r²SCAN run on FeCo3Ga2 (space group No. 123), (101) surface, 8.1 Å slab finished: WF = 4.21 eV
PBEsol run on MoPd2Ge3 (space group No. 26), (010) surface, 9.3 Å slab finished: WF = 4.27 eV
optB88-vdW run on MoCo3 (space group No. 59), (100) surface, 8.0 Å slab finished: WF = 4.92 eV
PBEsol run on TaMo (space group No. 129), (100) surface, 4.8 Å slab finished: WF = 3.91 eV
HSE06 run on Au3CuIn (space group No. 14), (001) surface, 4.2 Å slab finished: WF = 4.70 eV
r²SCAN run on VTi3C3N (space group No. 160), (11-20) surface, 7.5 Å slab finished: WF = 3.82 eV
r²SCAN run on Zr2NbBi (space group No. 123), (110) surface, 10.4 Å slab finished: WF = 4.08 eV
mBEEF run on Ta2WMo2S10, two-dimensional structure finished: WF = 6.18 eV
HSE06 run on Fe5Pt5Pd2, (100) film, about 12 Å thick (on the ordered crystal's own axes), with Co for the outermost Fe finished: WF = 4.90 eV
HSEsol run on Pd8Si2P (space group C2/m), (110) surface, 3.9 Å film finished: WF = 4.70 eV
PBEsol run on Fe3Pt2Ni (space group No. 123), (101) surface, 10.3 Å slab finished: WF = 4.63 eV
vdW-DF-C09 run on Ti2TaRh3 (space group No. 123), (110) surface, 8.2 Å slab finished: WF = 3.89 eV
r2SCAN+rVV10 run on Pd2Ni2Zn3 (space group R-3m), (10-11) surface, 7.0 Å film finished: WF = 4.31 eV
r2SCAN-L run on Ta2NbRu (space group Fm-3m), (110) surface, 13.5 Å film finished: WF = 4.41 eV
PBEsol run on Ti2Ta2Ru3Cu (space group No. 160), (11-20) surface, 4.4 Å slab finished: WF = 4.36 eV
r²SCAN run on RhCo (space group No. 164), (11-20) surface, 7.8 Å slab finished: WF = 4.45 eV